## InGaZnO$_4$, O recoil, layered, Ga/Zn ordering, b < a < c, PKA with 3 In and 1 Zn nearest neighbours, 182 atoms at 0 K, fired roughly 3° away from [$\bar{1}$00], 30° from the closest bond, track passing 1.1 Å from the In atom 1.9 Å ahead
r2SCAN molecular dynamics results
remark: this method missed its lab check in oxides; may be off, as a trajectory didn't conserve energy well; the damage is inferred, as a replacement chain ran right across the periodic cell; may depend on the k-points and the cell's size; from the kinematics of one head-on collision with a free atom
minimum xenon ion kinetic energy to reach the recoil threshold for any stable defect: 42.3 eV
threshold electron energy for any lasting knock-on damage: 108 keV

## Sb$_2$Te$_3$, Te recoil, tetradymite, 140-atom cell, T = 0 K, lattice relaxed with r2SCAN+rVV10, knock-on atom with 6 Sb neighbours, direction about 3° from pointing straight at one of them, 3° from pointing straight at a bonded neighbour, 132° to the c axis, 0.2 Å miss distance from the Sb atom 3.2 Å ahead
r2SCAN molecular dynamics results
remark: not checked against measurements; from the kinematics of one head-on collision with a free atom
minimum xenon ion kinetic energy to reach the recoil threshold for any stable defect: 8.69 eV
threshold electron energy for any lasting knock-on damage: 371 keV

## MoS$_2$, Mo recoil, 2H stacking, CN = 6 (S), 150-atom cell, 0 K, cell parameters from r2SCAN+rVV10, launched in the [0.69 0.31 -1 -0.51] direction, 31° off the nearest bond, miss distance 1.2 Å from the S atom 2.1 Å in front
r2SCAN molecular dynamics results
remark: not checked against measurements; from the kinematics of one head-on collision with a free atom
minimum xenon ion kinetic energy to reach the recoil threshold for any stable defect: 22.1 eV
threshold electron energy for any lasting knock-on damage: 596 keV

## BN, N recoil, hexagonal BN structure, bonded to 3 B, 192-atom cell at 0 K, at r2SCAN+rVV10's lattice, kicked about 3° off [0001], 88° from pointing at a bonded neighbour, on a line that passes 0.2 Å from the B atom 3.2 Å ahead
r2SCAN molecular dynamics results
remark: not checked against measurements; from the kinematics of one head-on collision with a free atom
minimum xenon ion kinetic energy to reach the recoil threshold for any stable defect: 89.3 eV
threshold electron energy for any lasting knock-on damage: 170 keV

## ordered In$_{0.5}$Ga$_{0.5}$As, In recoil, CuAu-type ordered zincblende, As_4 first-neighbour shell, 144 atoms, T = 0 K, direction about 3° from [100] and 56° to the closest bond, passing 1.9 Å from the As atom 4.5 Å ahead
r2SCAN molecular dynamics results
remark: not checked against measurements; from the kinematics of one head-on collision with a free atom
minimum xenon ion kinetic energy to reach the recoil threshold for any stable defect: 18.1 eV
threshold electron energy for any lasting knock-on damage: 595 keV

## AlF$_3$, Al recoil, α-AlF$_3$ structure, bonded to 6 F, 176-atom supercell at 0 K, recoil about 3° from [10$\bar{1}$0] and 40° from the nearest bond direction, passing 1.1 Å from the F atom 1.4 Å ahead
r2SCAN molecular dynamics results
remark: not checked against measurements; a lower window of damage may have been missed; from the kinematics of one head-on collision with a free atom
minimum xenon ion kinetic energy to reach the recoil threshold for any stable defect: 137 eV
threshold electron energy for any lasting knock-on damage: 600 keV